DFT results

r²SCAN+rVV10 gives the reaction [C2H4S2]H* + Ru(EtCp)2 → [C2H4S2]Ru(EtCp)* + EtCpH (Ru(EtCp)2 = bis(ethylcyclopentadienyl)ruthenium) at a full inhibitor layer of 1,2-ethanedithiol (bound by ethanedithiol → C2H5S2* + ½ H2; 3.4 per nm²) on TiN(100) (clean surface) (1.78 nm² cell) (remark: not checked against measurements; an unconfirmed saddle; other bonds change too; the reference layer relaxed to a lower form) a ΔE‡ relative to the separated reactants of 1.75 eV and an activation barrier relative to the adsorbed state of 2.62 eV. ωB97M-V//r²SCAN+rVV10 predicts that the reaction [C4H7O2]* + Hf(NMe2)4 → NMe2* + [C4H7O2]Hf(NMe2)3* (Hf(NMe2)4 = tetrakis(dimethylamido)hafnium) at a full inhibitor layer of butanoic acid (bound by nPrCOOH + OH* → C4H7O2* + H2O; 5.0 per nm²), less one molecule per cell, on a-HfO2 with an OH site density of 6.7 sites/nm² (1.19 nm² cell) (remark: not checked against measurements; a higher saddle may lie on the way; from a constrained structure, not a true saddle; one patch of a glass that a learned potential made) has a ΔE‡ relative to the separated reactants of 2.02 eV and an activation barrier relative to the adsorbed state of 3.02 eV. optB88-vdW//r²SCAN+rVV10 predicts that the reaction MoO2(acac)2 → MoO(acac)2* + O* (MoO2(acac)2 = bis(acetylacetonato)dioxomolybdenum) at a full inhibitor layer of (dimethylamino)trimethylsilane (bound by SiMe3(NMe2) → SiC5H14N* + ½ H2; 2.0 per nm²) on W(110) (clean surface) (1.48 nm² cell) (remark: not checked against measurements; the inhibitors move aside, over an unknown barrier) has a ΔE‡ relative to the separated reactants of -1.62 eV, an activation barrier relative to the adsorbed state of 0.86 eV, a ΔE‡ shift of the TS level by the inhibitor (inhibited − uninhibited, best site on each) of 3.83 eV and an energy change of reaction from isolated reactants to adsorbed products of -3.00 eV. r²SCAN+rVV10 gives the reaction Hf(NMe2)4 → Hf(NMe2)3* + NMe2* (Hf(NMe2)4 = tetrakis(dimethylamido)hafnium) at a full inhibitor layer of butyltrihydroxysilane (bound by Si(nBu)(OH)3 → SiC4H11O3* + ½ H2; 5.4 per nm²) on Cu(111) (clean surface) (1.48 nm² cell) (remark: not checked against measurements; a surface atom is drawn up, over an unknown barrier; from a constrained structure, not a true saddle; its electronic state is in doubt; the reference layer relaxed to a lower form) a ΔE‡ relative to the separated reactants of 3.37 eV and an activation barrier relative to the adsorbed state of 3.92 eV. rev-vdW-DF2//r²SCAN+rVV10 gives the reaction [C4H9S]* + Al(iBu)3 → iBu* + [C4H9S]Al(iBu)2 (Al(iBu)3 = triisobutylaluminium) at a full inhibitor layer of butanethiol (bound by BuSH → C4H9S* + ½ H2; 5.7 per nm²) on bare Ru(0001) (1.57 nm² cell) (remark: not checked against measurements; a surface atom is drawn up, over an unknown barrier; an inhibitor lifts off the surface, over an unknown barrier; from a constrained structure, not a true saddle) a ΔE‡ relative to the separated reactants of 4.88 eV and an activation barrier relative to the adsorbed state of 5.49 eV. optB88-vdW//r²SCAN+rVV10 predicts that the reaction Co(CO)3(NO) → Co(CO)2(NO)* + CO at a full inhibitor layer of (dimethylamino)trimethylsilane (bound by SiMe3(NMe2) + H* → SiC3H9* + C2H7N; 2.8 per nm²), less one molecule per cell, on a-SiO2 with an OH site density of 4.1 sites/nm² (1.45 nm² cell) (remark: not checked against measurements; from a constrained structure, not a true saddle; one patch of a glass that a learned potential made; the slab has a lower form) has a ΔE‡ relative to the separated reactants of 0.74 eV, an activation barrier relative to the adsorbed state of 1.47 eV and a ΔE‡ shift of the TS level by the inhibitor (inhibited − uninhibited, best site on each) of 0.18 eV.